DFT results

crystal; space group; case; functional; remark; result
bare Pd(111); -; "O atom (bonded to C, and to Pd of the surface; accepting an H bond from O) of intact adsorbed acetylacetone (enol), coverage 0.95 per nm²"; r2SCAN ΔSCF on r2SCAN+rVV10 geometries; not checked against measurements; "core-level O 1s binding-energy shift (relative to O bonded to C in gaseous Hacac, after adding the adsorbate-free surface's work function) -1.65 eV; initial-state part of the O 1s shift (relative to O bonded to C in gaseous Hacac, after adding the adsorbate-free surface's work function) 1.51 eV; final-state (screening) part of the O 1s shift (relative to O bonded to C in gaseous Hacac, after adding the adsorbate-free surface's work function) -3.16 eV"
reaction Ti(CH3CH(CH2)CH3)CpCl2* → TiCpCl2* + CH3CH(CH2)CH3* on Al-terminated γ-TiAl(110); -; -; harmonic transition-state theory on optB88-vdW//rev-vdW-DF2; "the same calculation in rev-vdW-DF2 missed its lab check on barriers; a lower path, on which other bonds change too, may exist"; "log10 of the forward rate constant in s⁻¹ (200 °C) 5.6; log10 of the forward rate constant in s⁻¹ (300 °C) 7.0; log10 of the forward rate constant in s⁻¹ (400 °C) 8.0; log10 of the backward rate constant in s⁻¹ (300 °C, per site at unit coverages) 0.9"
the second transition state in the aqueous oxidation of the Si-Ge bond of SiH2(OH)-GeH3 (a cluster model of SiGe) by H2O2 with HCl; -; "3 further explicit waters, etchant at 1 mol/L, its parts already together, multistep oxidation; at this point: Ge-O forms, Si-Ge breaks, O-O breaks and 2 H transfers"; ωB97M-V/SMD//B3LYP-D4; -; "Si-Ge Wiberg bond order (bond to the leaving group) 0.69; intrinsic atomic orbital charge on the central Si 1.02 e; intrinsic atomic orbital charge on the leaving Ge 0.17 e"
Ge–O cleavage reaction GeF3–OSi(OH)3 + HF + H3O⁺ in water (germanium silicate cluster model); -; 3 additional explicit waters, 1 M preassociated etchant, second alternative path, associative mechanism; ωB97M-V/SMD//B3LYP-D4; "this method missed its lab check; rough, as a constrained structure stands in for a saddle"; Gibbs energy barrier at 25 °C (largest rise from the reactants or any minimum reached first) 40.1 kJ/mol
(2×2)-O/Ru(0001), 0.25 ML in hcp hollow sites; -; "band of the C-C stretch of CH bonded to two C and Pt (mixed with the bend of CH bonded to two C and Pt; C-C stretch of CH3 bonded to C; the 3rd highest in wavenumber of 3 such; one mode per cell) at the reacting site after the step Pt(MeCp)Me3 → Pt(MeCp)Me2* + Me*, 1.0 nm² supercell"; r2SCAN+rVV10; "not checked against measurements; the product may have lower forms"; infrared intensity (per cell, field normal to the surface) 1.1 km/mol
the reaction NH3* → NH2* + H* on Mo(110) precovered with 12.5 CO per nm²; -; 1.12 nm² cell; harmonic transition-state theory on RPBE//rev-vdW-DF2; -; log10 of the backward rate constant in s⁻¹ (300 °C, per site at unit coverages) 4.6
NbB2 (niobium diboride); P6/mmm; F bound to the Nb vacancy, 1 B neighboring F, with off-lattice displacement of host B; r2SCAN meta-GGA; "not checked against measurements; the real crystal is probably full of vacancies, unlike this ideal one"; "binding energy of interstitial F to the vacancy (positive if they attract, without zero-point energy) 3.37 eV; binding energy of interstitial F to the vacancy (positive if they attract, with zero-point energy) 3.37 eV"
monoclinic gallium sesquioxide; -; vacant gallium site complexed with nitrogen on the oxygen site, Ga site with 4 O neighbours at a mean 1.84 Å and O site with 3 Ga neighbours at a mean 1.87 Å, magnetic moment 1 μ_B at q = +1 and 2 μ_B at q = 0, metastable configuration at q = +1; DD-r2SCAN; "it has rearranged away from the named sites; the same atoms are lower as another defect; one charge is never the lowest (negative U); one vibration describes it poorly; from an extrapolated curve; such barriers missed their lab check, and real ones can be far lower"; classical capture barrier from the configuration-coordinate curves (electron capture at charge +1) 0.71 eV